{"formula": "Bi1 Fe2 O6 Sc1", "sg": "R3, No. 146", "xc": "PBE", "largest local magnetic moment (spin contribution) [μ_B]": 3.877}
{"formula": "WSe2 (tungsten diselenide)", "case": "free-standing 2D crystal", "xc": "PBE0@PBE", "calculated energy band gap [eV]": 2.85}